Computed values

## Cu2Zn2Ga (C2/m)
r2SCAN results
DOS at the Fermi level: 0.24 per eV per atom

## Sc2Rh5P2 (P4/mmm)
r2SCAN results
DOS at the Fermi level: 0.39 per eV per atom